Computed values

| crystal | space group | theory | cell volume per atom [Å³/atom] |
|---|---|---|---|
| orthorhombic LiTaNb₂N₄ | Pnn2 | DFT-r2SCAN | 10.1 |